Calculated properties

Within DD-r2SCANH, C₂₀H₂₈I₂O₄ (P2₁/c) is found to have a computed E_gap of 6.27 eV.
FeNbGe2 (Pmmn) (spins up-down-up-down) was studied in r2SCAN, where its net spin moment equals 0.00 Bohr magnetons per atom.
CoNiAl₂ (P2₁/m) was studied in PBEsol, where its Debye temperature (elastic) equals 486.3 K.
CaYAu₂Sn₂ (P-3m1) was studied in PET-MAD-S 1.6 (machine-learned potential), where its formation energy from the elements equals -0.79 eV/atom.